Calculated properties

WC predicts that cubic rubidium tin fluoride RbSnF3 (Pm-3m) has an orientationally averaged effective hole mass (harmonic average) of 0.212 mₑ.
DFT-PBEsol predicts that hexagonal intermetallic CuBi (P63/mmc) (under uniaxial strain of +2.4% in the [1-100] direction) has an a of 4.409 Å, a c-axis lattice parameter of 5.067 Å, a mass per unit volume of 10.80 g cm⁻³, a mean nearest-neighbor separation of 2.676 Å, a minimum first-shell distance around Cu of 2.533 Å and a d_max from Cu to its first coordination shell of 2.835 Å.
SCAN gives rhombohedral magnesium cadmium zinc oxide MgCdZn2O4 (R3m) a theoretical minimum direct energy gap of 0.884 eV.
PBE+U predicts that monoclinic zinc chromium cobalt oxide Zn2Cr3CoO8 (C2/m) has a formation enthalpy of -2.07 eV atom⁻¹.
GLLB-SC gives rhombohedral NaLiTaVO6 (R3) a theoretical band gap of 3.70 eV.
DFT-PBEsol gives trigonal GaPNSb (P3m1) (constrained to the GaBNSb lattice) a density of states within about 0.2 eV of the Fermi energy of 0.301 states/eV per atom and a Fermi-surface average of vF of 5.490 10⁵ m/s.
DFT-PBE gives trigonal strontium titanium oxide SrTiO3 (P3m1) a mass per unit volume of 4.752 g cm⁻³, a mean nearest-neighbor separation of 2.101 Å, an a of 3.523 Å, a c-axis lattice parameter of 5.964 Å and an average of the 7 shortest interatomic distances from the Ti site of 2.181 Å. Experimentally, SrTiO3 (Pm-3m) has a density of 5.13 g/cm³ (specific gravity).
DFT-PBE gives tetragonal Al3PAs2 (I-4m2) an a of 4.000 Å, a c-axis lattice parameter of 16.94 Å, a mass per unit volume of 3.208 g cm⁻³ and a mean nearest-neighbor separation of 2.438 Å.
DFT-PBEsol predicts that Fe4PbSi3 (R3) has a formation enthalpy of -0.13 eV atom⁻¹.
LAK predicts that trigonal Ca2NF (P-3m1) (remark: without LO-TO splitting) has a maximum zone-center phonon frequency (no LO-TO splitting) of 539 cm⁻¹.
DFT-PBEsol gives orthorhombic intermetallic AuIn4 (Ccce) ((010) plane strained biaxially by +2%, remaining dimensions unchanged) (remark: doubtful) an energy difference ΔE with respect to the unstrained lattice of 6.013 meV per atom.
DFT-PBE gives monoclinic lanthanum yttrium cobalt phosphide LaYCo4P4 (C2/m) a minimum first-shell distance around Co of 2.221 Å and a d_max from Co to its first coordination shell of 2.303 Å.
DFT-PBEsol gives tetragonal cobalt hafnium silicide Co2HfSi2 (I4/mmm) (P = 16 GPa) a density of states within about 0.2 eV of the Fermi energy of 0.434 states/eV per atom.
DFT-PBE gives monoclinic lanthanum lutetium scandium oxide La2LuScO6 (Pm) a theoretical minimum direct energy gap of 3.702 eV.
PBE+D3 gives tetragonal barium tin lead oxide Ba2SnPbO6 (P4/mmm) (remark: doubtful) an elastic tensor component C44 of 69.24 GPa, a polycrystalline Poisson's ratio ν (Hill average) of 0.238, a polycrystalline longitudinal elastic wave velocity vl of 5.500 km/s, a polycrystalline shear wave velocity of 3.226 km/s and a Debye temperature (elastic) of 427.4 K.
DFT (LDA) predicts that HgMnTe2 (P-4m2) has a net magnetic moment μ of 0.00 μB/atom.
r2SCAN+rVV10 predicts that TiO2-II (Pbcn) (remark: doubtful) has a conduction-band effective mass of 1.99 mₑ. In experiments on TiO2 (anatase, I41/amd), the electron mass is 1 m_e (approximate).
DFT-r2SCAN predicts that trigonal tantalum niobium carbide TaNbC (P3m1) (+0.75% equibiaxial strain in (0001)) has a density of states within about 0.2 eV of the Fermi energy of 0.259 states/eV per atom.
r2SCAN+rVV10 predicts that PbMgS2 (P-6m2) (on the lattice of PbCdS2) has a mean nearest-neighbor separation of 2.566 Å and an average of the 3 shortest interatomic distances from the Mg site of 2.412 Å.
WC gives trigonal Zn2SSe (P3m1) (P = 1.5 GPa) a theoretical band gap of 1.50 eV.
DFT-r2SCAN gives double perovskite LiSr2ReO6 (Fm-3m) (under uniaxial strain of +2% in the [111] direction) an a of 7.879 Å, a mass per unit volume of 6.308 g cm⁻³, a mean nearest-neighbor separation of 2.070 Å, a minimum first-shell distance around Li of 2.068 Å, a d_max from Li to its first coordination shell of 2.068 Å and a strain averaged over the two transverse directions of -0.404 %.
PET-OMat-S (machine-learned potential) predicts that Sc2AlGaO6 (Cm) (+2.4% biaxial strain in the (010) plane) has an energy difference ΔE with respect to the unstrained lattice of 13.88 meV per atom and a ⟨σ∥⟩ (tension positive) of 7.928 GPa.
DFT-PBEsol gives monoclinic intermetallic Ni3Cu3Sn2 (Pm) (under uniaxial strain of -1.5% in the [001] direction) a cell volume per atom of 13.0 Å3/atom.
DFT (LDA) gives rhombohedral tantalum niobium phosphide Ta2Nb3P5 (R-3m) a density of states within about 0.2 eV of the Fermi energy of 0.689 states/eV per atom.
DFT-PBEsol gives GeSi2O6 (C222) (at 12 GPa) an a of 5.006 Å, a length of lattice vector b of 8.364 Å, a c-axis lattice parameter of 5.690 Å, a mass per unit volume of 3.134 g cm⁻³, a mean nearest-neighbor separation of 1.603 Å and a minimum first-shell distance around Si of 1.583 Å.
MACE-MPA-0 (machine-learned potential) gives rhombohedral Zn2ZrSiO6 (R3) an incompressibility of 186 GPa.
rev-vdW-DF2 predicts that tetragonal iron zinc telluride FeZnTe2 (P-4m2) (under uniaxial strain of +1.2% in the [110] direction) has a cell volume per atom of 25.0 Å3/atom.
WC gives anti-Ruddlesden-Popper Sr4Sb2O a conduction-band effective mass of 0.22 mₑ.
PET-OMat-S (machine-learned potential) predicts that tetragonal intermetallic VFePt3Ni3 (P-4m2) has a shear modulus (VRH average) of 87.07 GPa, an aggregate Young's modulus Y (VRH) of 228.7 GPa, an elastic tensor component C11 of 282.5 GPa, an elastic tensor component C12 of 166.8 GPa, an elastic tensor component C13 of 165.0 GPa and an elastic tensor component C33 of 281.4 GPa.
PET-OMat-S (machine-learned potential) gives monoclinic indium gallium aluminum nitride InGa3Al2N6 (Cm) (-3% equibiaxial strain in (010)) a cell volume per atom of 11.5 Å3/atom.
PET-OMat-S (machine-learned potential) predicts that TaRuCoAl (P4mm) has a lowest zone-center optical phonon frequency (negative if imaginary) of 140.7 cm⁻¹.
DFT-PBE predicts that orthorhombic intermetallic Pd3Cu3Sn2 (Pmm2) has a cell volume per atom of 15.9 Å3/atom.